First-principles data

With DFT-r2SCAN, we obtain for AlGa3NAs3 (Pm, monoclinic) a mean first-shell distance ⟨R⟩ for the Al site of 1.899 Å.
Calculations on Sr2Zn2In2Al3Ga (C2) with DFT-r2SCAN yield a mean first-shell distance ⟨R⟩ for the Al site of 2.811 Å.
Calculations on Al4N2PSb (Cm, monoclinic) with DFT-r2SCAN yield a mean first-shell distance ⟨R⟩ for the Al site of 2.018 Å.